DFT results

With r2SCAN, we obtain for Ta in bcc Mo at the Σ = 3 symmetric tilt boundary, GB plane (111), rotation axis [1-10] (solute swapped for a Mo atom 1.9 Å from the plane of the boundary, one per 0.69 nm² of boundary area) (remark: this method missed its lab check) a segregation energy from a substitutional site in bulk Mo (negative if bound) of 0.02 eV.